First-principles data

r²SCAN+U predicts that tetragonal HfTaVO₆ (hafnium tantalum vanadium oxide) in P4₂nm, no. 102 has a highest phonon frequency of 838 cm-1, a mean phonon frequency of 362 cm-1, a Debye temperature of the mean phonon frequency of 695 K, a widest phonon gap of 28 cm-1, a zero point energy of 67.4 meV/atom and an isochoric specific heat at 298 K of 0.337 J/(g K).
r2SCAN predicts that monoclinic YP₅ (yttrium phosphide) in P2₁/m, no. 11 has a highest phonon frequency of 506 cm-1, a mean phonon frequency of 276 cm-1, a Debye temperature of the mean phonon frequency of 529 K, a widest phonon gap of 82 cm-1, a zero point energy of 51.3 meV/atom and an isochoric specific heat at 298 K of 0.519 J/(g K).
r²SCAN+U predicts that monoclinic KV(SO₄)₂ in C2/m, no. 12 has a highest phonon frequency of 1294 cm-1, a mean phonon frequency of 489 cm-1, a Debye temperature of the mean phonon frequency of 939 K, a widest phonon gap of 208 cm-1, a zero point energy of 91.0 meV/atom and an isochoric specific heat at 298 K of 0.693 J/(g K).
r2SCAN gives Ruddlesden–Popper Nd₂Ti₂O₅S₂ a highest phonon frequency of 1027 cm-1, a highest longitudinal phonon frequency at gamma of 1027 cm-1, a mean phonon frequency of 304 cm-1, a Debye temperature of the mean phonon frequency of 583 K, a widest phonon gap of 93 cm-1 and a zero point energy of 56.5 meV/atom.
r2SCAN gives rhombohedral AgAuF₆ (silver gold fluoride) in R3̄, no. 148 a highest phonon frequency of 590 cm-1, a highest longitudinal phonon frequency at gamma of 590 cm-1, a mean phonon frequency of 239 cm-1, a Debye temperature of the mean phonon frequency of 459 K, a widest phonon gap of 167 cm-1 and a zero point energy of 44.5 meV/atom.
r²SCAN+rVV10 predicts that orthorhombic Ag₂HgGeTe₂Se₂ in Fmm2, no. 42 (remark: has imaginary modes; may be too low, without LO-TO splitting) has a highest phonon frequency of 252 cm-1.
r2SCAN gives orthorhombic Li₂O₂ (lithium oxide) in Pnma, no. 62 a highest phonon frequency of 874 cm-1, a mean phonon frequency of 400 cm-1, a Debye temperature of the mean phonon frequency of 767 K, a widest phonon gap of 182 cm-1, a zero point energy of 74.3 meV/atom and an isochoric specific heat at 298 K of 1.60 J/(g K).
r2SCAN gives zincospiroffite (Zn₂Te₃O₈) a highest phonon frequency of 761 cm-1, a highest longitudinal phonon frequency at gamma of 761 cm-1, a mean phonon frequency of 330 cm-1, a Debye temperature of the mean phonon frequency of 632 K, a widest phonon gap of 10 cm-1 and a zero point energy of 61.3 meV/atom.
r²SCAN+rVV10 gives hexagonal Dy₆FeTe₂ (dysprosium iron telluride) in P6̄2m, no. 189 a highest phonon frequency of 215 cm-1, a mean phonon frequency of 100 cm-1, a Debye temperature of the mean phonon frequency of 192 K, a widest phonon gap of 49 cm-1, a zero point energy of 18.6 meV/atom and an isochoric specific heat at 298 K of 0.171 J/(g K).
r2SCAN gives wurtz-stannite Cu₂MnSiS₄ a highest phonon frequency of 536 cm-1, a highest longitudinal phonon frequency at gamma of 533 cm-1, a mean phonon frequency of 235 cm-1, a Debye temperature of the mean phonon frequency of 451 K, a widest phonon gap of 103 cm-1 and a zero point energy of 43.8 meV/atom.
r²SCAN+rVV10 gives triclinic MgHgSe₂ (magnesium mercury selenide) in P1, no. 1 a highest phonon frequency of 330 cm-1, a highest longitudinal phonon frequency at gamma of 330 cm-1, a mean phonon frequency of 141 cm-1, a Debye temperature of the mean phonon frequency of 271 K, a widest phonon gap of 8 cm-1 and a zero point energy of 26.3 meV/atom.
r²SCAN+U gives YMn3Al4O12 in Im-3 a highest phonon frequency of 758 cm-1, a highest longitudinal phonon frequency at gamma of 755 cm-1, a mean phonon frequency of 431 cm-1, a Debye temperature of the mean phonon frequency of 828 K, a widest phonon gap of 0 cm-1 and a zero point energy of 80.2 meV/atom.
r2SCAN gives Pt2CuIn in P4/mmm a highest phonon frequency of 217 cm-1, a mean phonon frequency of 124 cm-1, a Debye temperature of the mean phonon frequency of 237 K, a widest phonon gap of 0 cm-1, a zero point energy of 23.0 meV/atom and an isochoric specific heat at 298 K of 0.170 J/(g K).
r2SCAN predicts that tetragonal SrB₂C₂ in I4/mcm, no. 140 has a highest phonon frequency of 1259 cm-1, a mean phonon frequency of 592 cm-1, a Debye temperature of the mean phonon frequency of 1136 K, a widest phonon gap of 27 cm-1, a zero point energy of 110.1 meV/atom and an isochoric specific heat at 298 K of 0.521 J/(g K).
r²SCAN+U predicts that CaIrO3-type NaCoF₃ has a highest phonon frequency of 521 cm-1, a highest longitudinal phonon frequency at gamma of 521 cm-1, a mean phonon frequency of 248 cm-1, a Debye temperature of the mean phonon frequency of 476 K, a widest phonon gap of 0 cm-1 and a zero point energy of 46.2 meV/atom.
r²SCAN+U predicts that CsV(SO4)2 in P-3 has a highest phonon frequency of 1271 cm-1, a mean phonon frequency of 484 cm-1, a Debye temperature of the mean phonon frequency of 928 K, a widest phonon gap of 315 cm-1, a zero point energy of 90.0 meV/atom and an isochoric specific heat at 298 K of 0.522 J/(g K).